ordered Cd<sub>0.25</sub>Zn<sub>0.75</sub>S<sub>0.5</sub>Se<sub>0.5</sub> [Pmm2, #25] by HSE12s → transverse speed of sound in a polycrystal 2.379 km/s, elastic Debye temperature 279.5 K
CdCl<sub>6</sub>CsY [P312, #149] by HSE (remark: doubtful) → hole mass (harmonic mean over directions) 8.031 m_e
ordered Mg<sub>0.5</sub>Zn<sub>0.5</sub>Bi<sub>2</sub>Se<sub>4</sub> [R3m, #160] by SOGGA → electron effective mass 0.26 m_e
Cl<sub>6</sub>LuNa<sub>3</sub> [R3, #146] by PBEsol+SOC → electron effective mass 0.40 m_e
CdO<sub>4</sub>SnZn<sub>2</sub> [Pmm2, #25] by r²SCAN → volume 16 Å³/atom
CTi<sub>2</sub> [P-3m1, #164] by HSE → density of states within about 0.2 eV of the Fermi level 0.425 states/eV per atom, mean Fermi velocity 3.959 10⁵ m/s
monoclinic C7H4BrNS [P2_1, No. 4], pressurized to 4.5 GPa by HSE06+D3 → lattice constant a 3.602 Å, lattice constant b 9.129 Å, lattice constant c 8.876 Å, density 2.445 g/cm³, mean distance to the nearest neighbour 1.251 Å, shortest distance from Br to its first shell of neighbours 1.879 Å
Al<sub>4</sub>Mn<sub>3</sub> [Immm, #71] by MACE-MPA-0 (machine-learned potential) → formation energy -0.1 eV/atom
Y2Mn3NiSi4 [P-4m2] by SevenNet-l3i5 (machine-learned potential) (remark: without LO-TO splitting) → highest zone-center phonon 363 cm-1
CuPt<sub>8</sub> [I4/mmm, #139] by HISS → calculated band gap 0.0 eV
Fe<sub>2</sub>Ni<sub>3</sub>Pd<sub>3</sub> [Pm, #6], under biaxial strain of +0.75% in the (001) plane by EAM (force field) → energy relative to the unstrained cell 1.140 meV/atom, mean in-plane stress, positive in tension 1.882 GPa
Sn3P4 [P-43m] by PET-OMat-S (machine-learned potential) → shear modulus (Hill average) 27.21 GPa, Young's modulus (Hill average) 66.33 GPa, elastic constant C11 64.41 GPa, elastic constant C12 26.82 GPa, elastic constant C44 34.86 GPa, Poisson's ratio (Hill average) 0.219
LaAg2GeSb [P4/nmm] by vdW-DF3-opt1 (remark: doubtful) → density of states within about 0.2 eV of the Fermi level 0.163 states/eV per atom
SnSiS2Se2, sheet by GGA-PBEsol → calculated smallest direct gap 0.616 eV
ordered GeS<sub>1.5</sub>Te<sub>0.5</sub>, 2D sheet, isotropic in-plane strain of +1.6% by r²SCAN → work function 5.5 eV
Na2SnCl4I2 [I4/mmm] by evGW0@r²SCAN → calculated band gap 4.3 eV